At the ωB97X-D3(BJ) level, gaseous GeH2(NMe2) (name: (dimethylamido)dihydridogermanium) shows a Ge-H distance (center to ligand) of 1.551 Å, a Ge-N distance of 1.834 Å, a H-Ge-H angle of 110 degrees and a H-Ge-N angle of 105 degrees. According to B3LYP-D4/C-PCM, the transition state in the aqueous oxidation of the Ge-H bond of GeH3-H by HO2⁻ (3 further explicit waters, etchant at 1 mol/L, one-step oxidation; at this point: Ge-O forms, H-O forms, Ge-H breaks, O-O breaks and H transfer) has a Ge-H distance (bond to the leaving group) of 1.656 Å, a magnitude of the imaginary frequency of 780 cm-1, a Ge-O distance (forming bond) of 2.747 Å and an angle between the forming bond and the bond to the leaving group of 18 degrees. At the B3LYP-D4/C-PCM level, the transition state in the aqueous cleavage of the Ge-H bond of Ge(SiH3)(OH)2-H (a cluster model of SiGe) by HF (3 further explicit waters, etchant at 1 mol/L, direct path with no adduct; at this point: Ge-F forms, Ge-H breaks and H transfer) shows a Ge-H distance (bond to the leaving group) of 1.838 Å, a magnitude of the imaginary frequency of 636 cm-1, a Ge-F distance (forming bond) of 1.875 Å and an angle between the forming bond and the bond to the leaving group of 176 degrees.